{"formula": "trigonal ZnCoOS", "sg": "No. 156", "xc": "GGA-PBEsol", "DOS near EF (about ±0.2 eV) [states/eV per atom]": 0.708, "mean Fermi velocity ⟨vF⟩ [10⁵ m/s]": 1.335, "near-EF spin polarization [%]": -91.98, "largest local spin magnetic moment μ_spin [Bohr magnetons]": 2.322}
{"formula": "cubic Cd₃Nb₂P₄", "sg": "No. 215", "case": "Al_Cd defect, on 1 of 12 sublattice sites", "xc": "GGA-PBEsol", "DOS near EF (about ±0.4 eV) [states/eV per atom]": 0.554}
{"formula": "cubic Si₄GeC₃", "sg": "No. 215", "case": "H_C defect, dopant: H, 8.33%", "xc": "DFT-LDA", "DOS near EF (about ±0.4 eV) [states/eV per atom]": 0.071}
{"formula": "monoclinic VTi₅C₆", "sg": "No. 12", "xc": "GGA-PBEsol", "lattice constant a [angstrom]": 5.220, "b [angstrom]": 9.043, "length of lattice vector c [angstrom]": 5.221, "density [g/cm³]": 5.179, "mean nearest-neighbour distance [angstrom]": 2.115, "β angle of the conventional unit cell [deg]": 109.5}
{"formula": "2H-molybdenum disulfide", "sg": "No. 194", "case": "Cl_S defect, 1-in-16 doping, with +1.5% equibiaxial strain parallel to (0001)", "xc": "PBE+D3(BJ)", "calculated largest gap near EF [eV]": 0.439, "calculated energy gap between occupied and unoccupied states [eV]": 0.000}
{"formula": "rhombohedral cadmium chloride", "sg": "No. 166", "case": "2D sheet, 1 layer thick", "xc": "rev-vdW-DF2", "cleaving energy [J/m^2]": 0.19}
{"formula": "monoclinic ordered Ge₀.₇₅Sn₀.₂₅", "sg": "No. 8", "xc": "GGA-PBEsol", "heat of formation [eV atom⁻¹]": 0.06}
{"formula": "tetragonal Ag₂LaLi", "sg": "No. 123", "xc": "GGA-PBE", "DOS near EF (about ±0.4 eV) [states/eV per atom]": 0.612}
{"formula": "W3MoSe6Te2", "sg": "Pm", "case": "neutral Se-on-Te antisite (next to 3 W), 24-atom cell", "xc": "PBE+D3(BJ)", "mean outward displacement of first-shell atoms from the defect site [angstrom]": -0.037, "largest displacement of a host atom [angstrom]": 0.039}
{"formula": "YInN2", "sg": "I41/amd", "case": "(001) surface, 4.6 Å film", "xc": "PET-MAD-S 1.6 (machine-learned potential)", "surface formation energy [J/m^2]": 1.08}
{"formula": "gold", "case": "(110) thin film, thickness t ≈ 13 Å", "xc": "GGA-PBEsol", "DOS near EF (about ±0.2 eV) [states/eV per atom]": 0.288}
{"formula": "orthorhombic CrTa₂Si₆(0 0 1) surface", "sg": "No. 21", "case": "12.9 Å thin film", "xc": "GGA-PBEsol", "remark": "doubtful", "DOS near EF (about ±0.2 eV) [states/eV per atom]": 0.607}